Within PET-OMat-S (machine-learned potential), a neutral N vacancy (site 2 of 2) in Sr3MnN3 in Cmcm (28-atom cell, from the pure elements) is found to have an energy of formation of 2.51 eV. Within DFT-LDA, neutral Pd_Zr in Zr3Co2PdAl3 in No. 157 (27 atoms per supercell, pure elements as reference) (remark: doubtful: it includes the strain energy of another functional's geometry) is found to have an energy of formation of 1.37 eV. Neutral O_i in Pb4SnS4Se in No. 12 (30 atoms per supercell, pure elements as reference) was studied in GGA-PBEsol, where its energy of formation equals -0.33 eV. Neutral Sc_Pt (site 2 of 4) in Ca2ScPt7P3 in No. 119 (26 atoms per supercell, pure elements as reference) was studied in HSE (remark: doubtful: it includes the strain energy of another functional's geometry), where its energy of formation equals 0.80 eV. Within rev-vdW-DF2, neutral V_Sb in Sc6IrSb2 in No. 157 (27 atoms per supercell, pure elements as reference) (remark: doubtful: it includes the strain energy of another functional's geometry) is found to have an energy of formation of 3.72 eV. Within r²SCAN, neutral N_i in Sr6N2OF3 in No. 12 (36 atoms per supercell, pure elements as reference) is found to have an energy of formation of -3.55 eV. Within GGA-PBEsol, neutral Sn_Au in AuSn3 in No. 5 (in the tin-rich limit, using a cell of 32 atoms) is found to have an energy of formation of 0.24 eV. Within rev-vdW-DF2, a neutral Al-on-Pt antisite in Rh2PtAl in I-4m2 (32-atom cell, from the pure elements) (remark: doubtful: it includes the strain energy of another functional's geometry) is found to have an energy of formation of -0.87 eV. Neutral Vac_Co in V2MoCo in No. 225 (32 atoms per supercell, pure elements as reference) was studied in r²SCAN, where its energy of formation equals 3.25 eV. Within MACE-MPA-0 (machine-learned potential), neutral V_Pt in PtAl4Si in No. 166 (24 atoms per supercell, pure elements as reference) is found to have an energy of formation of 3.98 eV. Within r²SCAN, a neutral Ga-on-Al antisite (site 1 of 2) in GaAl3Sb4 in Pmm2 (32-atom cell, from the pure elements) is found to have an energy of formation of 0.08 eV. Neutral V_S (next to 3 Cd and 1 Mg) in Mg2Cd3S5 in No. 44 (30 atoms per supercell, pure elements as reference) was studied in GGA-PBEsol, where its energy of formation equals 2.91 eV. A neutral Sb vacancy in Sr2PtNSb in P4/mmm (30-atom cell, from the pure elements) was studied in r²SCAN, where its energy of formation equals 1.45 eV. Within GGA-PBEsol, neutral H_i in Mg2ZnGa9 in No. 123 (24 atoms per supercell, pure elements as reference) is found to have an energy of formation of 0.56 eV. Within HSE, neutral V_Ni in NiAl5 in No. 140 (in the nickel-rich limit, using a cell of 48 atoms) (remark: doubtful: it includes the strain energy of another functional's geometry) is found to have an energy of formation of 2.98 eV. Within rev-vdW-DF2, a neutral C vacancy (site 1 of 2) in Ta5C2N3 in Cm (30-atom cell, from the pure elements) (remark: doubtful: it includes the strain energy of another functional's geometry) is found to have an energy of formation of 2.22 eV. A neutral Au vacancy (next to 1 Au, 1 In and 6 Sn) in PdAu3In3Sn3 in P3m1 (30-atom cell, from the pure elements) was studied in PET-OMat-S (machine-learned potential), where its energy of formation equals 1.05 eV. Within SevenNet-0 (machine-learned potential), neutral V_Te in RbAg3Te2 in No. 164 (36 atoms per supercell, pure elements as reference) is found to have an energy of formation of 2.13 eV. Within HSE, neutral V_O (next to 1 In and 2 Sn) in In2Ga2SnO8 in No. 12 (39 atoms per supercell, pure elements as reference) (remark: doubtful: it includes the strain energy of another functional's geometry) is found to have an energy of formation of 3.81 eV. Neutral V_La (site 1 of 5) in MgLa14Bi in No. 123 (32 atoms per supercell, pure elements as reference) was studied in DFT-LDA (remark: doubtful: it includes the strain energy of another functional's geometry), where its energy of formation equals 1.60 eV. Neutral V_Mo in MoPtNi2 in No. 139 (32 atoms per supercell, pure elements as reference) was studied in HSE (remark: doubtful: it includes the strain energy of another functional's geometry), where its energy of formation equals 1.16 eV. Within r²SCAN, neutral O_i in CdZnSnSe4 in No. 82 (35 atoms per supercell, pure elements as reference) is found to have an energy of formation of -0.21 eV. Neutral Al_In (site 4 of 4) in ScIn4AlN6 in No. 5 (36 atoms per supercell, pure elements as reference) was studied in r²SCAN, where its energy of formation equals -2.70 eV. A neutral Au-on-Ag antisite (11-fold site) in Au4Ag7 in P-6m2 (33-atom cell, Au-rich) was studied in r²SCAN, where its energy of formation equals -0.03 eV. Neutral V_Sc (site 1 of 3) in Mg4Sc5Au in No. 123 (40 atoms per supercell, pure elements as reference) was studied in HSE (remark: doubtful: it includes the strain energy of another functional's geometry), where its energy of formation equals 1.56 eV. Neutral V_S (next to 4 Cd) in Cd7ZnS2Se6 in No. 6 (32 atoms per supercell, pure elements as reference) was studied in r2SCAN+SOC (remark: doubtful: it includes the strain energy of another functional's geometry), where its energy of formation equals 3.04 eV. Neutral V_I (site 3 of 3) in Y2I3 in No. 12 (in the iodine-rich limit, using a cell of 30 atoms) was studied in HSE06+D3(BJ) (remark: doubtful: it includes the strain energy of another functional's geometry), where its energy of formation equals 4.06 eV. Neutral Hf_Co in ScHf2Co4Si4 in No. 12 (33 atoms per supercell, pure elements as reference) was studied in GGA-PBEsol (remark: doubtful: it relaxed to a cell whose proportions differ from the given one's by over 8%), where its energy of formation equals 2.10 eV. Neutral V_Ge (4-fold site) in Zr2Ge3SiN8 in No. 44 (28 atoms per supercell, pure elements as reference) was studied in r²SCAN (remark: doubtful: the cell, or its vacuum, may be too small for this result), where its energy of formation equals 6.70 eV. Within DFT-LDA, neutral V_Sb (site 3 of 3) in In5GaSb6 in No. 1 (36 atoms per supercell, pure elements as reference) (remark: doubtful: it includes the strain energy of another functional's geometry) is found to have an energy of formation of 2.83 eV. Within r2SCAN+D3(BJ)-ATM, neutral V_O in rhombohedral double perovskite Ba2BiTaO6 (40 atoms per supercell, pure elements as reference) (remark: doubtful: it includes the strain energy of another functional's geometry) is found to have an energy of formation of 4.55 eV. Within SevenNet-0 (machine-learned potential), neutral V_In (site 1 of 2) in In3Ga5Sb8 in No. 115 (32 atoms per supercell, pure elements as reference) is found to have an energy of formation of 1.16 eV.